First-principles data

## Ge-substituted InAlP2 (P-4m2, 3.12% of Al atoms replaced, dopant density 3.4×10²⁰ cm⁻³), ordered alloy supercell, periodic charge-neutral doping, pristine r2SCAN lattice constants, SOC not included
DFT-r2SCAN results
remark: not checked against measurements
computed mean energy of the minority-spin Ge s level in the gap (above the valence band edge): 1.87 eV
computed bottom of the minority-spin Ge s level in the gap (above the valence band edge): 1.62 eV
computed top of the minority-spin Ge s level in the gap (above the valence band edge): 1.95 eV
filling of the minority-spin Ge s level in the gap: 4 %
share on Ge of the minority-spin Ge s level in the gap: 27 %